Task: estimate the GGA-PBE result for a sheet of NbWMoS6.
Answer: formation energy -0.9 eV per atom

Q: What does GGA-PBEsol give for SbNbO4 (Cmmm, orthorhombic)?
A: The formation energy is -2.1 eV per atom.

Task: estimate the GGA-PBE result for BaSnF6 (P2/m, monoclinic).
Answer: formation energy -2.8 eV per atom

Task: estimate the GGA-PBE result for Rb2Hf2O5 (P4/mmm, tetragonal) (remark: doubtful: it includes the strain energy of another functional's geometry).
Answer: formation energy -2.7 eV per atom

Q: What does GGA-PBEsol give for Y3LaO6 (R3, rhombohedral) (remark: doubtful: it includes the strain energy of another functional's geometry)?
A: The formation energy is -3.6 eV per atom.

Task: estimate the r2SCAN+rVV10 result for Mo2SSe3 (P3m1, trigonal) (remark: doubtful: it includes the strain energy of another functional's geometry).
Answer: formation energy -0.8 eV per atom

Q: What does GGA-PBEsol give for Ag2YTe2F (Cmmm, orthorhombic)?
A: The formation energy is -1.1 eV per atom.

Q: What does MACE-MPA-0 (machine-learned potential) give for TlLiTi4O8 (F-43m, cubic)?
A: The formation energy is -2.7 eV per atom.

Task: estimate the GGA-PBE result for Li4Cu4PAs3 (Amm2, orthorhombic) (remark: doubtful: it includes the strain energy of another functional's geometry).
Answer: formation energy -0.4 eV per atom

Task: estimate the GGA-PBE result for cubic ZrO2 (Fm-3m, cubic) (remark: doubtful: it includes the strain energy of another functional's geometry).
Answer: formation energy -3.4 eV per atom
In experiments on ZrO2 (baddeleyite, P21/c), the formation enthalpy is -1100.6 kJ/mol.

Q: What does r²SCAN give for BaPbZr2O6 (Pmm2, orthorhombic) (remark: doubtful: it includes the strain energy of another functional's geometry)?
A: The formation energy is -3.2 eV per atom.

Task: estimate the PET-OMat-S (machine-learned potential) result for NbMoCr2N2 (P4mm, tetragonal).
Answer: formation energy -0.5 eV per atom

Task: estimate the GGA-PBE result for Zn2TiSnO6 (C2/m, monoclinic).
Answer: formation energy -1.9 eV per atom

Task: estimate the LDA result for Ag4ClI3 (P3m1, trigonal) (remark: doubtful: it includes the strain energy of another functional's geometry).
Answer: formation energy -0.4 eV per atom

Task: estimate the RPBE result for TaVN2 (P-6, hexagonal) (remark: doubtful: it includes the strain energy of another functional's geometry).
Answer: formation energy -0.9 eV per atom

Q: What does r2SCAN+rVV10 give for Ga2AlP3 (Cc) (remark: doubtful: it includes the strain energy of another functional's geometry)?
A: The formation energy is -0.6 eV per atom.

Task: estimate the LDA result for ScAlSi2O7 (C2, monoclinic) (remark: doubtful: it includes the strain energy of another functional's geometry).
Answer: formation energy -3.4 eV per atom

Q: What does r²SCAN give for PbCaSn2O6 (I-42m, tetragonal)?
A: The formation energy is -2.0 eV per atom.

Task: estimate the GGA-PBE result for PbCdTe2 (P3m1, trigonal).
Answer: formation energy -0.3 eV per atom

Task: estimate the RPBE result for Sn3GeSi2 (Imm2, orthorhombic).
Answer: formation energy 0.1 eV per atom

Task: estimate the GGA-PBE result for Zr2N2ClBr (Pmm2, orthorhombic) (remark: doubtful: it includes the strain energy of another functional's geometry).
Answer: formation energy -1.7 eV per atom

Task: estimate the GGA-PBEsol result for Li2TaSbO6 (R3).
Answer: formation energy -2.2 eV per atom

Task: estimate the r2SCAN+rVV10 result for KBeSb (P63mc) (remark: doubtful: it includes the strain energy of another functional's geometry).
Answer: formation energy -0.2 eV per atom

Q: What does r2SCAN+D3(BJ) give for AgAsBr4 (C2/m) (remark: doubtful: it includes the strain energy of another functional's geometry)?
A: The formation energy is -0.6 eV per atom.

Q: What does r2SCAN+rVV10 give for BaHgO2 (R-3m, rhombohedral)?
A: The formation energy is -1.8 eV per atom.

Task: estimate the LDA result for MoNi (P4/mmm) (remark: doubtful: it includes the strain energy of another functional's geometry).
Answer: formation energy 0.1 eV per atom

Task: estimate the PBE+U result for RbMnAlF6 (Imma, orthorhombic).
Answer: formation energy -3.4 eV per atom

Q: What does GGA-PBE give for SrCa4Co5 (P21/m, monoclinic)?
A: The formation energy is 0.2 eV per atom.

Task: estimate the GGA-PBEsol result for GaB2P3 (P3m1, trigonal).
Answer: formation energy -0.2 eV per atom

Q: What does LDA give for AgAu2 (Cmcm, orthorhombic) (remark: doubtful: it includes the strain energy of another functional's geometry)?
A: The formation energy is 0.0 eV per atom.

Task: estimate the r2SCAN+rVV10 result for Sc7InN8 (Cmmm, orthorhombic) (remark: doubtful: it includes the strain energy of another functional's geometry).
Answer: formation energy -2.0 eV per atom

Q: What does PET-OMat-S (machine-learned potential) give for Ga6P5As (Pmm2, orthorhombic)?
A: The formation energy is -0.4 eV per atom.